Computed values

Q: What does r²SCAN+rVV10 give for PbGe3TeSe3 (Pm-3m)?
A: The modulus of rigidity (G) is 41 GPa and the modulus of elasticity is 100 GPa.

Q: What does DFT-r2SCAN give for dolomite-type MgSn(BO₃)₂?
A: The modulus of rigidity (G) is 91 GPa and the modulus of elasticity is 228 GPa.

Task: estimate the DFT-r2SCAN result for Zr₂TiVMo₄N₃ (No. 123).
Answer: modulus of rigidity (G) 129 GPa and modulus of elasticity 331 GPa

Q: What does DFT-r2SCAN give for MgSiO3 (P21/c)?
A: The modulus of rigidity (G) is 46 GPa and the modulus of elasticity is 115 GPa.
As measured, MgSiO3 (orthorhombic) has a shear modulus of 75.67 GPa (single crystal, 298 K, Hill average from single-crystal elastic constants, Brillouin scattering). As measured, MgSiO3 (phase not stated) has a Young's modulus of 90 GPa (ceramic).

Task: estimate the DFT-r2SCAN result for KCuHfS₃ (No. 63).
Answer: modulus of rigidity (G) 29 GPa and modulus of elasticity 72 GPa

Task: estimate the DFT-r2SCAN result for Mn3Ni24Ge5 (Pm-3m).
Answer: modulus of rigidity (G) 93 GPa and modulus of elasticity 242 GPa

Task: estimate the DFT-r2SCAN result for Ta2Co3Si (P63/mmc).
Answer: modulus of rigidity (G) 135 GPa and modulus of elasticity 346 GPa

Q: What does DFT-r2SCAN give for VWB₂ (No. 109)?
A: The modulus of rigidity (G) is 241 GPa and the modulus of elasticity is 580 GPa.

Q: What does DFT-r2SCAN give for ThFe₂B₂ (No. 139)?
A: The modulus of rigidity (G) is 88 GPa and the modulus of elasticity is 224 GPa.

Q: What does DFT-r2SCAN give for Ge₂V₃S₆ (No. 148)?
A: The modulus of rigidity (G) is 44 GPa and the modulus of elasticity is 107 GPa.

Task: estimate the r²SCAN+rVV10 result for Fe2NiPdAl4 (R-3m).
Answer: modulus of rigidity (G) 92 GPa and modulus of elasticity 226 GPa

Q: What does DFT-r2SCAN give for BaIrO₄ (No. 2)?
A: The modulus of rigidity (G) is 23 GPa and the modulus of elasticity is 63 GPa.

Q: What does DFT-r2SCAN give for Ba₃Sr₆La₆Al₆Re₄O₃₅ (No. 71)?
A: The modulus of rigidity (G) is 95 GPa and the modulus of elasticity is 239 GPa.

Q: What does DFT-r2SCAN give for Cr₆PdGa₄ (No. 123)?
A: The modulus of rigidity (G) is 73 GPa and the modulus of elasticity is 175 GPa.

Q: What does r²SCAN+U give for InMoO₃ (No. 155)?
A: The modulus of rigidity (G) is 67 GPa and the modulus of elasticity is 180 GPa.

Task: estimate the DFT-r2SCAN result for Mn₄Ni₃PdCu₈ (No. 123).
Answer: modulus of rigidity (G) 65 GPa and modulus of elasticity 170 GPa

Task: estimate the DFT-r2SCAN result for NaCa₃Mn₄Te₈ (No. 166).
Answer: modulus of rigidity (G) 22 GPa and modulus of elasticity 57 GPa

Task: estimate the DFT-r2SCAN result for CoGa₂Al (No. 63).
Answer: modulus of rigidity (G) 59 GPa and modulus of elasticity 152 GPa

Task: estimate the DFT-r2SCAN result for Mn₂WGa (No. 225).
Answer: modulus of rigidity (G) 62 GPa and modulus of elasticity 163 GPa

Task: estimate the DFT-r2SCAN result for Cd₃MnFe₇GaS₁₆ (No. 5).
Answer: modulus of rigidity (G) 18 GPa and modulus of elasticity 46 GPa

Q: What does DFT-r2SCAN give for orthorhombic antiperovskite Ba₃SiO?
A: The modulus of rigidity (G) is 22 GPa and the modulus of elasticity is 57 GPa.

Task: estimate the DFT-r2SCAN result for V₈Mn₁₂C₅ (No. 47).
Answer: modulus of rigidity (G) 77 GPa and modulus of elasticity 191 GPa

Task: estimate the DFT-r2SCAN result for MgFe₂Ir₄Al (No. 123).
Answer: modulus of rigidity (G) 122 GPa and modulus of elasticity 312 GPa

Task: estimate the r²SCAN+U result for Li₃CoMnAlMo₂O₈ (No. 21).
Answer: modulus of rigidity (G) 88 GPa and modulus of elasticity 222 GPa